Task: estimate the r²SCAN-D4/SMD//B3LYP-D4 with 12 explicit outer waters result for the half-cell reaction [Ce(H3SiO4)(H2O)7]³⁺(aq) + e⁻ ⇌ [Ce(H3SiO4)(H2O)7]²⁺(aq) (ligand, in any protonation state: silicate) (remark: the method's mean absolute error on like measurements is 0.30 V; Ce's f orbital was held fixed, which can move it by several kJ/mol).
Answer: standard electrode potential relative to the standard hydrogen electrode (SHE) 0.98 V

Task: estimate the PBE0-D3(BJ)/SMD//B3LYP-D4 with no outer waters and a literature proton hydration energy result for the aqueous half-reaction [Ru(NH3)3(H2O)4]⁴⁺ + e⁻ ⇌ [Ru(NH3)3(H2O)3]³⁺ + H2O (remark: the same calculation in ωB97M-V/SMD missed its lab check; the method's mean absolute error on like measurements is 0.38 V).
Answer: standard electrode potential relative to the standard hydrogen electrode (SHE) 3.03 V

Task: estimate the r²SCAN-D4/SMD//B3LYP-D4 with 12 explicit outer waters result for the one-electron, one-H⁺ reduction of the aqueous dianion [WO2F2(OH)2]²⁻ giving [WOF2(OH)3]²⁻ (remark: the method's mean absolute error on like measurements is 0.30 V; a structure keeps a stray imaginary mode).
Answer: standard electrode potential relative to the standard hydrogen electrode (SHE) -0.75 V

Task: estimate the LC-ωPBE-D3(BJ)/SMD//B3LYP-D4 with no outer waters and a literature proton hydration energy result for the aqueous half-reaction [TiOCl3(H2O)2]⁻ + e⁻ ⇌ [TiCl3(OH)2(H2O)]²⁻ (remark: the same calculation in ωB97M-V/SMD missed its lab check; the method's mean absolute error on like measurements is 0.44 V).
Answer: standard electrode potential relative to the standard hydrogen electrode (SHE) -0.65 V

Task: estimate the r²SCAN-D4/SMD//B3LYP-D4 with no outer waters and a literature proton hydration energy result for the aqueous half-reaction [MoO2F(OH)(H2O)2] + e⁻ ⇌ [MoOF(OH)3(H2O)]⁻ (remark: the same calculation in ωB97M-V/SMD missed its lab check; the method's mean absolute error on like measurements is 0.26 V).
Answer: standard electrode potential relative to the standard hydrogen electrode (SHE) -0.48 V

Task: estimate the LC-ωPBE-D3(BJ)/SMD//B3LYP-D4 with no outer waters result for the aqueous half-reaction [WF5(OH)] + H⁺ + e⁻ ⇌ [WF5(H2O)] (remark: the same calculation in ωB97M-V/SMD missed its lab check; the method's mean absolute error on like measurements is 0.44 V).
Answer: standard electrode potential relative to the standard hydrogen electrode (SHE) 0.23 V

Q: What does PBE0-D3(BJ)/SMD//B3LYP-D4 with no outer waters and a literature proton hydration energy give for the aqueous half-reaction [TiF4(H2O)2] + e⁻ ⇌ [TiF4(H2O)2]⁻ (remark: the same calculation in ωB97M-V/SMD missed its lab check; the method's mean absolute error on like measurements is 0.38 V)?
A: The standard electrode potential relative to the standard hydrogen electrode (SHE) is -0.66 V.

Task: estimate the ωB97M-V/SMD//B3LYP-D4 with 12 explicit outer waters result for the aqueous half-reaction [TiF2(H2O)4]²⁺ + e⁻ ⇌ [TiF2(H2O)4]⁺ (remark: the method's mean absolute error on like measurements is 0.19 V).
Answer: standard electrode potential relative to the standard hydrogen electrode (SHE) 0.62 V

Q: What does ωB97M-V/C-PCM//B3LYP-D4 with no outer waters give for the reduction half-reaction of [MoO3F(H2O)]⁻ in aqueous solution, [MoO3F(H2O)]⁻ + H2O + H⁺ + e⁻ → [MoOF(OH)3(H2O)]⁻ (remark: the same calculation in ωB97M-V/SMD missed its lab check)?
A: The standard electrode potential relative to the standard hydrogen electrode (SHE) is 0.16 V.

Q: What does LC-ωPBE-D3(BJ)/SMD//B3LYP-D4 with no outer waters and a literature proton hydration energy give for the aqueous half-reaction [Cu(NH3)4(H2O)]³⁺ + H2O + e⁻ ⇌ [Cu(NH3)4(H2O)2]²⁺ (remark: the same calculation in ωB97M-V/SMD missed its lab check; the method's mean absolute error on like measurements is 0.44 V)?
A: The standard electrode potential relative to the standard hydrogen electrode (SHE) is 2.28 V.

Task: estimate the r²SCAN-D4/SMD//B3LYP-D4 with 12 explicit outer waters result for the aqueous half-reaction [VOF(OH)(H2O)3] + e⁻ ⇌ [VF(OH)3(H2O)2]⁻ (remark: the method's mean absolute error on like measurements is 0.30 V; a structure keeps a stray imaginary mode).
Answer: standard electrode potential relative to the standard hydrogen electrode (SHE) -0.39 V

Task: estimate the ωB97M-V/SMD//B3LYP-D4 with no outer waters and a literature proton hydration energy result for the aqueous half-reaction [WO2Cl(OH)(H2O)2] + e⁻ ⇌ [WOCl(OH)3(H2O)]⁻ (remark: this method missed its lab check; the method's mean absolute error on like measurements is 0.49 V).
Answer: standard electrode potential relative to the standard hydrogen electrode (SHE) -0.25 V

Task: estimate the ωB97M-V/SMD//B3LYP-D4 with no outer waters and a literature proton hydration energy result for the aqueous half-reaction [TiF(OH)3(H2O)2] + e⁻ ⇌ [TiF(OH)3(H2O)2]⁻ (remark: this method missed its lab check; the method's mean absolute error on like measurements is 0.49 V).
Answer: standard electrode potential relative to the standard hydrogen electrode (SHE) -0.85 V

Q: What does r²SCAN-D4/SMD//B3LYP-D4 with no outer waters give for the aqueous one-electron redox couple [TiOCl(H2O)4]⁺, H⁺/[TiCl(OH)(H2O)4]⁺ (remark: the same calculation in ωB97M-V/SMD missed its lab check; the method's mean absolute error on like measurements is 0.26 V)?
A: The standard electrode potential relative to the standard hydrogen electrode (SHE) is -0.26 V.

Task: estimate the r²SCAN-D4/SMD//B3LYP-D4 with 12 explicit outer waters result for the aqueous half-reaction [Cu(C6H6NO6)(H2O)2]⁻ + e⁻ ⇌ [Cu(C6H6NO6)(H2O)]²⁻ + H2O (ligand, in any protonation state: nitrilotriacetate) (remark: the method's mean absolute error on like measurements is 0.30 V).
Answer: standard electrode potential relative to the standard hydrogen electrode (SHE) -0.63 V

Task: estimate the ωB97M-V/SMD//B3LYP-D4 with 12 explicit outer waters result for the cathodic reaction of [Sn(C6H4O2)(OH)3(H2O)]⁻ with 2 H⁺ and 2 e⁻ to give [Sn(C6H4O2)(OH)]⁻ and 3 H2O in aqueous media (ligand, in any protonation state: catecholate) (remark: the method's mean absolute error on like measurements is 0.19 V).
Answer: standard electrode potential relative to the standard hydrogen electrode (SHE) 0.02 V

Task: estimate the r²SCAN-D4/SMD//B3LYP-D4 with 12 explicit outer waters result for the aqueous [CeF2(H2O)6]²⁺/⁺ couple (remark: the method's mean absolute error on like measurements is 0.30 V; Ce's f orbital was held fixed, which can move it by several kJ/mol).
Answer: standard electrode potential relative to the standard hydrogen electrode (SHE) 0.76 V

Task: estimate the r²SCAN-D4/SMD//B3LYP-D4 with 12 explicit outer waters result for the aqueous half-reaction [V(NH3)(H2O)5]³⁺ + e⁻ ⇌ [V(NH3)(H2O)5]²⁺ (remark: the method's mean absolute error on like measurements is 0.30 V).
Answer: standard electrode potential relative to the standard hydrogen electrode (SHE) -0.28 V

Q: What does ωB97M-V/SMD//B3LYP-D4 with no outer waters give for the redox couple [TiF(OH)3(H2O)2] + H⁺ + e⁻ ⇌ [TiF(OH)2(H2O)3] (aq) (remark: this method missed its lab check; the method's mean absolute error on like measurements is 0.49 V)?
A: The standard electrode potential relative to the standard hydrogen electrode (SHE) is -0.28 V.

Task: estimate the r²SCAN-D4/SMD//B3LYP-D4 with no outer waters result for the aqueous half-reaction [GeCl(OH)3] + 2 H⁺ + 2 e⁻ ⇌ [GeCl(OH)(H2O)2] (remark: the same calculation in ωB97M-V/SMD missed its lab check; the method's mean absolute error on like measurements is 0.26 V).
Answer: standard electrode potential relative to the standard hydrogen electrode (SHE) -0.34 V

Task: estimate the PBE0-D3(BJ)/SMD//B3LYP-D4 with 12 explicit outer waters result for the aqueous half-reaction [NiF4(H2O)2]⁻ + e⁻ ⇌ [NiF4(H2O)2]²⁻ (remark: the method's mean absolute error on like measurements is 0.19 V; a species may have a lower form).
Answer: standard electrode potential relative to the standard hydrogen electrode (SHE) 2.34 V

Q: What does ωB97M-V/SMD//B3LYP-D4 with no outer waters and a literature proton hydration energy give for the half-cell reaction [WOF5(OH)]²⁻(aq) + e⁻ ⇌ [WOF5(OH)]³⁻(aq) (remark: this method missed its lab check; the method's mean absolute error on like measurements is 0.49 V)?
A: The standard electrode potential relative to the standard hydrogen electrode (SHE) is -1.79 V.

Task: estimate the ωB97M-V/SMD//B3LYP-D4 with 12 explicit outer waters result for the aqueous half-reaction [Ce(C6H5O7)(H2O)5]⁺ + H2O + e⁻ ⇌ [Ce(C6H5O7)(H2O)6] (ligand, in any protonation state: citrate) (remark: the method's mean absolute error on like measurements is 0.19 V).
Answer: standard electrode potential relative to the standard hydrogen electrode (SHE) 1.45 V

Task: estimate the r²SCAN-D4/SMD//B3LYP-D4 with no outer waters result for the one-electron, one-H⁺ reduction of the aqueous dianion [TiOF(OH)3]²⁻ giving [TiF(OH)4]²⁻ (remark: the same calculation in ωB97M-V/SMD missed its lab check; the method's mean absolute error on like measurements is 0.26 V).
Answer: standard electrode potential relative to the standard hydrogen electrode (SHE) -1.24 V